According to HSE, the (010) surface of orthorhombic InAl2AsSb2 in Imm2, no. 44 (6.5 Å thick film) has a calculated bandgap energy of 0.7 eV.
At the PET-OMAD-S+D3(BJ) (machine-learned potential) level, triclinic ordered BiI0.5Br2.5 in P1, no. 1 shows a bulk modulus B of 14 GPa.
At the GGA-PBEsol level, HgGeS in Pmn21 shows a unit-cell edge length a of 3.506 Å, a b lattice parameter of 7.311 Å, a lattice parameter c of 5.341 Å, a mass density of 7.405 g/cm3, an average nearest-neighbour interatomic distance of 2.653 Å and an average nearest-neighbor distance around Ge (CN = 3) of 2.455 Å.
According to HSE, Pt substituting for Cu (site 2 of 3) in Sr4Cu3Ga in Pmm2 (1 in 12) has a mean density of states in a window of roughly ±0.4 eV centred on EF of 0.555 states/eV per atom.
According to r²SCAN+D3(BJ), a neutral Ag vacancy (V_{Ag}) in rhombohedral Pd2AgCuIn in R3m, no. 160 (pure-element reservoirs, 35-atom supercell) (remark: doubtful: it includes the strain energy of another functional's geometry) has a formation enthalpy of 1.6 eV.
According to SOGGA, a substitutional Cr dopant (Cr_{Ta}) in body-centered cubic tantalum (1 of 32 replaced) has a substitution energy of 0.4 eV.
According to optPBE-vdW, the (100) surface of tetragonal Nb6MoCr in I4/mmm, no. 139 (9.0 Å thick film) has a mean density of states in a window of roughly ±0.2 eV centred on EF of 1.119 states/eV per atom.
According to HSE, vanadium incorporated on the Pt sublattice in trigonal Zr2SnPtS8 in P-3m1, no. 164 (1 of 4 replaced) (remark: doubtful: it includes the strain energy of another functional's geometry) has a substitution energy of -0.7 eV.
At the PBEsol+DMFT level, the (111) surface of cubic Fe3Sn in Pm-3m, no. 221 (8.6 Å thick film) shows a long-time d-shell moment in the paramagnet (maximum over sites) of 2.094 Bohr magnetons and a largest unscreened (instantaneous) d-shell local moment of 2.489 Bohr magnetons.
According to r²SCAN+rVV10, P incorporated on the N sublattice (P_{N}) (site 1 of 3) in orthorhombic SrMg2CrN4 in Pmn2_1, no. 31 (1 of 16 replaced) has a calculated width of the largest electronic gap close to EF of 1.519 eV and a calculated energy separation between the highest filled and lowest empty states of 1.519 eV.
At the GGA-PBEsol level, the (001) surface of monoclinic Pd5Al2 in C2/c, no. 15 (3.6 Å thick film) shows an E_surf of 1.8 J m-2.
According to PET-MAD-S 1.6+D3(BJ) (machine-learned potential), monoclinic KSnFBr2 in P2_1/m, no. 11 has a lowest ω_opt(Γ) (< 0 if imaginary) of 26.31 cm^-1.
According to r²SCAN+rVV10, the (110) surface of tetragonal Cr3Ru in P4/mmm, no. 123 (8.0 Å thick film) (remark: doubtful: it includes the strain energy of another functional's geometry) has an E_surf of 3.8 J m-2.
At the r²SCAN+D3(BJ)+SOC level, a neutral Ne interstitial in TiTaAlC in P-6m2 (32-atom cell) shows a mean density of states in a window of roughly ±0.4 eV centred on EF of 0.306 states/eV per atom.
At the GGA-PBEsol level, monoclinic Mg3Zn2STe4 in Cm, no. 8 shows a volume of 29 A^3/atom.
According to BLYP, trigonal BaCaIrZn6 in P3m1, no. 156 has a mean density of states in a window of roughly ±0.4 eV centred on EF of 0.459 states/eV per atom.